Computed values

HSE06 predicts that As1 In3 S2 in Immm has a calculated band gap in the presence of spin-orbit coupling of 0.00 eV. r2SCAN gives L12 Pd3Pt in Pm-3m a calculated band gap in the presence of spin-orbit coupling of 0.00 eV. r2SCAN predicts that Au9 In13 Sr4 in P-6m2 has a calculated band gap in the presence of spin-orbit coupling of 0.00 eV. r2SCAN predicts that Ga1 Mg2 Sn1 in P4/mmm has a calculated band gap in the presence of spin-orbit coupling of 0.00 eV. r2SCAN gives Au1 La2 Si1 in P21/m a calculated band gap in the presence of spin-orbit coupling of 0.00 eV. r2SCAN gives Au4 Ga2 Na1 in P21/c a calculated band gap in the presence of spin-orbit coupling of 0.00 eV. r2SCAN gives Hf1 Mg1 Zn17 in R3m a calculated band gap in the presence of spin-orbit coupling of 0.00 eV. r2SCAN predicts that Si2 Sn2 Y3 in C2/m has a calculated band gap in the presence of spin-orbit coupling of 0.00 eV. r2SCAN gives Ca2SnBiN in P4/mmm a calculated band gap in the presence of spin-orbit coupling of 0.00 eV. HSE06 predicts that Rh1 Si1 Ta1 in Pnma has a calculated band gap in the presence of spin-orbit coupling of 0.00 eV. r2SCAN predicts that Hf1 P4 Sc2 Y1 in P2/m has a calculated band gap in the presence of spin-orbit coupling of 0.00 eV. r²SCAN+rVV10 gives Rb3Ce2HgS6 in C2/m a calculated band gap in the presence of spin-orbit coupling of 0.00 eV. r2SCAN predicts that Ag3 Mg1 Sn1 in Cmcm has a calculated band gap in the presence of spin-orbit coupling of 0.00 eV. r²SCAN+rVV10 predicts that K8 Sr1 Te6 in I-42m has a calculated band gap in the presence of spin-orbit coupling of 0.00 eV. r²SCAN+rVV10 predicts that Na1 Pu2 Sr1 Te4 in P2/m has a calculated band gap in the presence of spin-orbit coupling of 0.00 eV. r2SCAN predicts that V4WRu5 in P4/mmm has a calculated band gap in the presence of spin-orbit coupling of 0.00 eV.